DFT results

crystal & space group & case & theory & remark & result \\
\hline
CaGaO(BO3) & Ccc2 & Mg on Ga's site & r2SCAN with HSE06 band edges & further charges may be stable & relaxation energy (electron capture at charge 0) 1.24 eV \\
M'-LuTaO$_4$ & P2/c, no. 13 & Ti-on-Ta substitution & r2SCAN with HSE06 band edges & - & relaxation energy (electron capture at charge 0) 1.17 eV \\
Bi$_4$Ti$_3$O$_{12}$ & Pc, no. 7 & Cl-on-O substitution, 2a (0.22, 0.3, 0.19) & r2SCAN with HSE06 band edges & further charges may be stable & relaxation energy (hole capture at charge 0) 0.40 eV; mean phonon energy (hole capture at charge 0) 62 meV; emission peak if radiative (hole capture at charge 0) 2.92 eV; emission width at 300 K (hole capture at charge 0) 0.41 eV \\